Computed values

α-cristobalite SiO2(101) with 2.4 OSiMe3 and 2.4 OH per nm², surface O atom (bonded to Si, and to O of the adsorbate; 5.5 Å below the adsorbate-free surface's top heavy atom) beside adsorbed atomic O, coverage 0.61 per nm² / r2SCAN ΔSCF on r2SCAN+rVV10 geometries (remark: its lab check passed, but had no case like this; one of several forms of this termination; at best metastable, as a reacted form is lower; a bond of the surface opens; less sure, as electrons probably drifted into a level that the hole pulls down) / O 1s core ionization energy (relative to the vacuum level of the surface with no adsorbate, calibrated using one experimental peak): 538.18 eV / XPS chemical shift of O 1s from the substrate component: 0.92 eV / final-state component of the O 1s CLS (referenced to the substrate line): -0.68 eV
bare a-HfO$_{2}$, reaction Hf(OCH3)3* + CH3OH(g) → Hf(OCH3)4* + H* (on O) at a top Hf atom (originally bonded to 5 O), 1.19 nm² cell / RPBE//r2SCAN+rVV10 (remark: not checked against measurements; a state may be metastable; one patch of a glass that a learned potential made) / ligand-uptake reaction energy: 0.24 eV
low-density a-InGaZnO$_{4}$ model with ρ = 5.24 g·cm⁻³, O atom (neighbours Zn at 1.96 Å (which has 4 O), Ga at 1.97 Å (4 O), Zn at 2.12 Å (3 O), In at 2.32 Å (4 O); 3.11 Å from the defect) at an O vacancy (charge +1; the missing O was bonded to 1 In and 3 Zn; nearest metals In at 1.9 Å, Zn at 2.3 Å, Zn at 2.3 Å, Zn at 2.5 Å and Ga at 3.8 Å) / LAK on r2SCAN geometries (remark: a learned potential made the glass; this form is never the stable one in HSE06) / s-orbital spin population in the atom's PAW sphere: 0.013 electrons / p-projected spin density integrated over the atomic PAW sphere: 0.078 electrons
Ru(CH3)(CO) adsorbed on Ru(0001) / r2SCAN+rVV10//rev-vdW-DF2 (remark: the same calculation in rev-vdW-DF2 missed its lab check; some starts fell apart, so it may be short-lived) / reaction energy to form it from solid ruthenium and gaseous CH$_{4}$, H$_{2}$O and H$_{2}$: 2.36 eV